Computed values

With DFT (r2SCAN), we obtain for In3AlGaSbAs4 (Cm) an energy of mixing from In3Ga2SbAs4 and In3Al2SbAs4 in the Cm structure of -3.115 meV/atom.